1. tantalum molybdenum nitride TaMoN2 in P3m1, neutral H at an interstitial site, 32-atom cell, from the pure elements: MACE-MPA-0 (machine-learned potential) formation energy 1.19 eV
2. In2TeSe in R3m, neutral antisite Se on the Te sublattice, 28-atom cell, from the pure elements: PBE+D3(BJ) formation energy -0.47 eV
3. indium gallium aluminum sulfide InGa2AlS6 in R3, neutral S vacancy (site 2 of 2), 30-atom cell, from the pure elements: LDA formation energy 2.46 eV
4. gallium aluminum arsenide Ga3AlAs4 in P3m1, neutral As vacancy (site 4 of 4), 32-atom cell, from the pure elements: r²SCAN formation energy 3.52 eV
5. Ti2CN in R-3m, neutral Ti vacancy, under +1.5% of biaxial strain in the (0001) plane ({111} on the underlying cubic axes), 28-atom cell, from the pure elements: PET-OMat-S (machine-learned potential) formation energy 5.52 eV
6. intermetallic BaSrAl8 in C2/m, neutral Al vacancy (site 1 of 3), 30-atom cell, from the pure elements: PET-OMat-S (machine-learned potential) formation energy 1.04 eV
7. Cd2SiGeAs4 in I-4, neutral Ge vacancy, 32-atom cell, from the pure elements: PBEsol formation energy 2.79 eV
8. tetragonal γ-LiAlO2, neutral H at an interstitial site, 32-atom cell, from the pure elements: PBEsol formation energy 3.25 eV
9. TaSi3C4 in P3m1, neutral C vacancy (site 1 of 4), 32-atom cell, from the pure elements: PBE (remark: doubtful: it includes the strain energy of another functional's geometry) formation energy 0.47 eV
10. In4PAs3 in Pmm2, neutral interstitial In, 32-atom cell, from the pure elements: LDA formation energy 2.66 eV
11. Pt4GeSi3 in Pm, neutral Pt vacancy (site 3 of 4), 32-atom cell, from the pure elements: PBE (remark: doubtful: it includes the strain energy of another functional's geometry) formation energy 1.21 eV
12. InGa3B2P6 in P3m1, neutral P vacancy (site 5 of 6), 36-atom cell, from the pure elements: PBEsol formation energy 2.78 eV
13. Ca2AsCl in P3m1, neutral Ca vacancy (4-fold site), under +1.5% of biaxial strain in the (0001) plane (on the ordered crystal's own axes), 36-atom cell, from the pure elements: PBE+D4 (remark: doubtful: it includes the strain energy of another functional's geometry) formation energy 4.65 eV
14. Ga2TeSe in P-6m2, neutral antisite Ga on the Te sublattice, 32-atom cell, from the pure elements: PET-OMat-S (machine-learned potential) (remark: doubtful: it includes the strain energy of another functional's geometry) formation energy 1.93 eV
15. tin silicide SnSi5 in I-4m2, neutral Sn vacancy, 30-atom cell, Si-rich: SevenNet-0 (machine-learned potential) formation energy 2.03 eV
16. indium gallium aluminum nitride InGa2Al3N6 in P3m1, neutral antisite In on the Ga sublattice (site 2 of 2), 36-atom cell, from the pure elements: PBEsol formation energy 1.54 eV